Crystal & Case & Method & Remark & Solute segregation energy, referenced to a substitutional site in bulk Ir (negative values favour segregation) [eV] \\
\hline
W at the Σ5 (310)[001] symmetric tilt grain boundary in fcc Ir & substituting for Ir 1.8 Å from the boundary plane, one solute atom per 0.94 nm² & DFT-r2SCAN & this method missed its lab check & 0.22 \\